First-principles data

compound, symmetry, case, functional, 300 K Seebeck coefficient when doped to 1e+18 carriers per cubic centimeter [uV/K], 300 K Seebeck coefficient when doped to 1e+19 carriers per cubic centimeter [uV/K], 300 K Seebeck coefficient when doped to 1e+20 carriers per cubic centimeter [uV/K], 300 K Seebeck coefficient when doped to 1e+21 carriers per cubic centimeter [uV/K]
Ruddlesden-Popper Ba2ZrO4, I4/mmm, holes, HSE06 with spin–orbit coupling, 699, 501, 306, 133